First-principles data

[r²SCAN] Li₃AuCl₄ [R3m, rhombohedral]: formation energy from the elements = -1.5 eV per atom